Computed values

Compound, Symmetry, System, Functional, Remark, Calculated energy gap [eV], experimental value
FeRuSi, Cmcm, -, HSE06, -, 0.00, -
SnZrS4, C2/m, "2D sheet, 2 monolayers", rVV10, -, 1.19, -
TiIrZn2, F-43m, "(110) surface, 8.6 Å film", HISS+SOC, -, 0.00, -
Hf2TaSe6, R-3, "sheet, 3 layers", HSEsol, -, 0.00, -
Ta4RuRh3Ga2Al2, Imm2, -, PBEsol, doubtful: it relaxed to a cell whose proportions differ from the given one's by over 8%, 0.00, -
α-PbCl2-type MnF2, -, "(001) surface, 6.9 Å slab", vdW-DF2, "not the ground state; doubtful: the cells may differ in a second way, such as a distortion that only some of them made, so their differences needn't come from the stated change", 1.73, "bulk MnF2 (rutile, P42/mnm): band gap 9.0 eV"
AgTi2Zr3, P4/mmm, "(110) surface, 4.3 Å slab", HSE06, -, 0.00, -
CuLi3Cl4, R3m, -, HISS, -, 4.40, -